Calculated properties

According to r2SCAN meta-GGA, Pd3Si4 (C2/m, No. 12) (+3% biaxial strain in the (100) plane, other dimensions held) has a density of states within about 0.2 eV of the Fermi level of 0.341 states/eV per atom and a mean in-plane stress, positive in tension of 9.262 GPa.
At the DFT (PBEsol) level, PdF3 (R-3c, No. 167) (+3.6% biaxial strain in the (10-10) plane, other dimensions held) shows a density of states within about 0.2 eV of the Fermi level of 0.687 states/eV per atom, an energy relative to the unstrained cell of 7.670 meV/atom and a mean in-plane stress, positive in tension of 3.348 GPa.
According to OFR2, TiTa2VC3 (R3m, No. 160) has a density of states within about 0.2 eV of the Fermi level of 0.642 states/eV per atom.
At the HSE12s level, Hf2W3Ni (C2, No. 5) (at 8 GPa) shows a density of states within about 0.2 eV of the Fermi level of 0.547 states/eV per atom.
At the MS2 level, Ge3Si4C3 (R3m, No. 160) shows a density of states within about 0.2 eV of the Fermi level of 0.185 states/eV per atom.
At the HSE12 level, ordered Zr0.75Ti0.25As (P3m1, No. 156) (at 5 GPa) shows a density of states within about 0.2 eV of the Fermi level of 0.239 states/eV per atom.
According to WC, TiRhPdGa (F-43m, No. 216) (on the lattice of MnRhPdGa) has a density of states within about 0.2 eV of the Fermi level of 0.855 states/eV per atom and a mean Fermi velocity of 2.719 10⁵ m/s.
According to HSE06 hybrid DFT, Ag2SnSTe2 (P3m1, No. 156) has a density of states within about 0.2 eV of the Fermi level of 0.509 states/eV per atom.
According to DFT (PBEsol), ordered Hg0.6Cd0.4Se (R-3m, No. 166) (remark: doubtful: the average over energy may be far from the value at the Fermi level itself, and can even change the other way) has a density of states within about 0.2 eV of the Fermi level of 0.427 states/eV per atom.
According to SOGGA, Cr2Co3Ir3 (Fmmm, No. 69) (+0.75% uniaxial strain along [100]) (remark: doubtful) has a density of states within about 0.2 eV of the Fermi level of 1.005 states/eV per atom, a spin polarisation near the Fermi level of 25.04 % and a largest spin moment on one atom of 1.553 μB.
At the r2SCAN meta-GGA level, K2Cd (P6/mmm, No. 191) (on the lattice of K2Ag) (remark: doubtful) shows a density of states within about 0.2 eV of the Fermi level of 0.771 states/eV per atom and a mean Fermi velocity of 4.904 10⁵ m/s.
At the r2SCAN meta-GGA level, Ni2Se3 (P21/m, No. 11) (on the lattice of Ti2Se3) shows a density of states within about 0.2 eV of the Fermi level of 0.836 states/eV per atom.